Computed values

- Br3Fr2Li (Cmcm, No. 63): r2SCAN+rVV10 n-type DOS effective mass 0.32 m_e, conduction band effective density of states Nc at 300 K 4.6e+18 cm^-3, ΔE to next CB 0.81 eV, effective mass of a hole (m*h) 2.5 m_e, hole density-of-states effective mass 3.8 m_e, Nv at 300 K 1.9e+20 cm^-3
- AlCuFeO4 (P2_1, No. 4): r2SCAN+U average Bader volume of Cu 8.5 Å³, average Bader volume of Fe 9.4 Å³, average Bader volume of Al 3.2 Å³, average Bader volume of O 12.1 Å³
- CaLa3P4 (Pm-3m, No. 221): r2SCAN+rVV10 DOS(EF) 0.68 per eV per atom
- GaSiY2 (Amm2, No. 38): r²SCAN G 61.9 GPa, Young's modulus 149 GPa, Poisson's ratio ν 0.20, crystallographic density Dx 5.02 g cm⁻³, bulk modulus −V(∂P/∂V) 82.4 GPa, universal elastic anisotropy index 0.26
- HITeTi (R3m, No. 160): r2SCAN+rVV10 hole effective mass mh* in the (001) plane 0.79 m_e, hole eff. mass (c direction) 1.1 m_e
- alpha-AlB4Lu: r²SCAN plasma energy 4.09 eV, root-mean-square Fermi velocity 7.32 ×10⁵ m/s, ρλ 23.2 ×10⁻¹⁶ Ω m², lowest plasma frequency ωp 3.12 eV, highest plasma frequency ωp in any direction 5.44 eV, best-axis ρλ 14.3 ×10⁻¹⁶ Ω m²
- Cu2F2Na2O7P2 (C2/c, No. 15): r²SCAN bulk modulus B 58 GPa
- β-N4Si3: r2SCAN shifted to the HSE06 gap refractive index perpendicular to the c axis at 589 nm 1.98, nc(589 nm) 1.99 [measured: refractive index 2.05 (β, at 589 nm, in the basal plane), refractive index 2.11 (β, at 589 nm, along c)]
- F8Ge2W (P-1, No. 2): r2SCAN+U+rVV10 mean combined spin moment of each W atom and the polarization it induces 2 μ_B
- Al2CaGe2 (P6_3/mmc, No. 194): r²SCAN bare intraband plasma frequency ħω_p 1.51 eV, smallest principal Drude plasma energy ħω_p 1.34 eV, energy of the lowest-lying plasmon 14.42 eV, interband threshold energy Eib 0.71 eV, solar absorptance of an opaque sample 58 %, daylight transmission at 10 nm thickness 28 %
- defect zinc-blende P4Si3: r²SCAN Si 3p electron count per atom (filled states) 2.5, P 3p electron count per atom (filled states) 3.7, P 3p-band center vs. VBM (occupied states) -3.55 eV
- AgNbO6U (P-31c, No. 163): r²SCAN hole effective mass mh* in the (001) plane 2.3 m_e, hole eff. mass (c direction) 3.1 m_e